Simulation summary

At the DFT-HSE06 level, the (001) surface of LiBa2AlS4 (P21/m) (15.6 Å film) shows a valence band maximum below the vacuum level of 4.75 eV.
According to DFT-r2SCAN, the (110) facet of wurtzite-derived Mg$_{2}$SbN$_{3}$ (Cmc2$_{1}$) (15.4 Å thick) has a valence band maximum below the vacuum level of 5.62 eV.
According to DFT-PBEsol, the (100) facet of ordered Hg$_{0.4}$Zn$_{0.6}$Se (Imm2) (4.1 Å thick) has a valence band maximum below the vacuum level of 5.58 eV.
According to DFT-r2SCAN, the (100) facet of ordered InP$_{0.6}$As$_{0.4}$ (C2) (9.4 Å thick) has a valence band maximum below the vacuum level of 4.75 eV.
At the r2SCAN+D3(BJ) level, a sheet of VPt3S2Se6 shows a valence band maximum below the vacuum level of 5.51 eV.
At the DFT-r2SCAN level, the (010) facet of ordered Cd$_{0.75}$Hg$_{0.25}$Se (Pmn2$_{1}$) (14.9 Å thick) shows a valence band maximum below the vacuum level of 5.88 eV.
According to DFT-r2SCAN, the (11-20) surface of AcCuF6 (R-3m) (3.6 Å film) has a valence band maximum below the vacuum level of 8.81 eV.
According to DFT-r2SCAN, the (10$\bar{1}$0) facet of In$_{2}$S (indium sulfide) (P31m) (5.7 Å thick) has a valence band maximum below the vacuum level of 4.08 eV.
According to DFT (LDA), the (11-20) surface of BaAlSnH (P3m1) (11.4 Å film) has a valence band maximum below the vacuum level of 4.03 eV.
According to optB88-vdW, a sheet of HfPt4S4Se6 (Cm) (2 layers) (remark: doubtful) has a valence band maximum below the vacuum level of 5.38 eV.
According to DFT-r2SCAN, the (100) surface of Sr2ScO3Cl (P4/nmm) (6.1 Å film) has a valence band maximum below the vacuum level of 4.38 eV.
At the DFT-r2SCAN level, the (001) surface of RaAg2SnSe4 (I222) (8.5 Å film) shows a valence band maximum below the vacuum level of 5.27 eV.
According to DFT-r2SCAN, the (110) surface of ZnO (I4cm) (4.5 Å film) has a valence band maximum below the vacuum level of 5.87 eV. Measurements on ZnO (P63mc) find an ionisation energy of 7.82 eV (photothreshold).
At the DFT-PBEsol level, the (010) facet of BaWN$_{3}$ (barium tungsten nitride) (C2/m) (3.9 Å thick) shows a valence band maximum below the vacuum level of 3.00 eV.
At the DFT-PBEsol level, the (100) facet of SnPb$_{4}$Se$_{2}$Te$_{3}$ (I4mm) (6.7 Å thick) shows a valence band maximum below the vacuum level of 4.22 eV.
According to DFT (LDA), the (001) facet of Y$_{6}$NiBr$_{10}$ (yttrium nickel bromide) (P$\bar{1}$) (8.3 Å thick) has a valence band maximum below the vacuum level of 4.41 eV.